DFT results

Ca$_{3}$Ru$_{2}$O$_{7}$ [#139] | SevenNet-0 (machine-learned potential) | compression modulus: 152 GPa
SrHg [#221], using the CaHg cell parameters | DFT (PBE) | compression modulus: 58 GPa
CdPt$_{3}$ [#221], using the MnPt$_{3}$ cell parameters | r2SCAN+rVV10 | compression modulus: 325 GPa
CaMnZn [#129] | PET-OMat-S (machine-learned potential) | compression modulus: 34 GPa